1. first intermediate in the aqueous cleavage of the Ge-O bond of Ge(OH)3-OSiH3 (a cluster model of SiGe's oxide) by water, 4 further explicit waters, in pure water, associative path; at this point: adduct: B3LYP-D4/C-PCM Ge–O distance to the leaving group 1.822 Å
2. amorphous indium zinc oxide with an atomic In:Zn ratio of 1:5, Zn atom (bonded to 4 O; 2.55 Å from the defect) at interstitial H (charge +1; as a hydroxyl; nearest metals Zn at 2.4 Å, Zn at 2.5 Å, Zn at 2.5 Å, Zn at 2.6 Å and In at 2.7 Å): HSE06 on r²SCAN geometries (remark: such values missed their lab check; a learned potential made the glass) C_Q(⁶⁷Zn) -16.0 MHz
3. decomposition of chemisorbed or physisorbed Al(CH$_3$)$_2$ClF to surface-bound Al(CH$_3$)$_2$Cl and F on Al/Ru-terminated RuAl(110): RPBE//rev-vdW-DF2 (remark: an adsorbate has partly split; only an estimate, as no saddle converged) activation barrier relative to the adsorbed reactant 0.60 eV
4. palladium at the Σ19 (116)[1$\bar{1}$0] symmetric tilt boundary of body-centered cubic Mo, Mo-site substitution at the loosest site, GB area per solute 0.61 nm²: DFT (r2SCAN) (remark: this method missed its lab check) E$_{seg}$ vs. substitutional solute in bulk Mo (E$_{seg}$ < 0: segregation favored) -1.04 eV
5. Pt_5 on W(110)-(2×1)-O (0.5 ML, threefold hollow sites), most stable cluster geometry obtained, surface reaction not included: RPBE (remark: the same calculation in r2SCAN+rVV10 missed its lab check; a larger cell may hold a lower, longer shape; rests on an intact structure that is metastable against reacting with the surface) per-atom dissociation energy of the supported cluster into isolated adatoms -0.45 eV, ΔE for detaching one adatom to infinite separation on the surface -1.20 eV, excess energy per atom relative to the bulk metal 0.57 eV, mean adsorption energy per atom relative to free atoms (positive = exothermic) 4.26 eV, fragmentation energy into adsorbed clusters of 3 and 2 atoms -2.68 eV
6. short-circuited Mo(110)/ZrO$_2$(001)/Mo(110) capacitor with a polar Pca2_1 film, 8 cation planes thick, bcc Mo strained to fit the film, abrupt single-domain model, polarization counted from cubic fluorite, with 1/2 O added for each outermost cation at its top interface, polarized away from the top interface, planes counted from the interface that the polarization points away from: r²SCAN+rVV10 (remark: not checked against measurements) layer-projected DOS at the Fermi energy, cation layer 7 0.0088 per eV per cation, layer-projected DOS at the Fermi energy, cation layer 8 0.16 per eV per cation
7. transition state of the gas-phase oxidative addition NbCp(CO)3 + CH4 → NbH(CH3)Cp(CO)3, reaction path with spin multiplicity 1: ωB97X-D3(BJ) C···H separation in the bond undergoing cleavage 1.64 Å, Mayer bond order of the breaking C–H bond 0.22, bond-forming Nb···C distance 2.39 Å, Mayer bond order between the bond-forming Nb and C atoms 0.77, bond-forming Nb···H distance 1.77 Å, Mayer bond order between the bond-forming Nb and H atoms 0.49
8. tetragonal CuAl$_2$ (copper dialuminide) in #140, C16 crystal, stretched in the [110] direction, cell otherwise free to relax: DFT (r2SCAN) (remark: this method missed its lab check; the structure may change to another form before the highest stress; the functionals may not fail in the same way; in r2SCAN an instability sets in before the peak) ideal tensile strength σ$_{ideal}$ at the first Cauchy stress maximum 14.8 GPa, ratio of theoretical strength to Young's modulus (σ$_{th}$/E) 0.087
9. an Al dangling bond (backed by three N) with Mg in place of the Al near the interface of Si3N4 on the polar faces of Al0.25Ga0.75N, 0.7 Å into the Al0.25Ga0.75N from interface 1, the metal face, (0001), of Al0.25Ga0.75N against Si3N4: TASK (remark: one site in one model; shallow levels aren't counted) sole stable charge state within the Al$_{0.25}$Ga$_{0.75}$N band gap 0.00 e
10. zinc-blende indium monoantimonide, lithium substituting for indium: hybrid DFT (HSE06) closest lithium–antimony distance, charge state -2 2.62 Å, Li dopant offset from the lattice site at q = -2 0.22 Å
11. wurtzite GaN in P63mc, Ca on Ga's site next to Ca on Ga's site, charge -1, spin 1/2, about Cs symmetry, nucleus: Ca with 5 N at 2.20 to 2.93 Å, part of the defect, 2.29 Å from the atom with the most spin: DD-PBE0 on HSE06 geometries ⁴³Ca nuclear quadrupole coupling constant -4.16 MHz, spin-up minus spin-down electron count in the atom's Voronoi cell 0.012 electrons
12. amorphous In-Ga-Zn oxide (In:Ga:Zn = 5:1:6), Ga atom (bonded to 4 O; 3.14 Å from the defect) at interstitial H (charge -1; as H on metal; nearest metals In at 1.8 Å, Ga at 2.2 Å, Zn at 2.6 Å, Zn at 2.7 Å and Ga at 2.9 Å): LAK on r²SCAN geometries (remark: such values missed their lab check; a learned potential made the glass; usually not the lowest form at this charge; the sign means little, as η is near 1) C_Q(⁷¹Ga) 22.8 MHz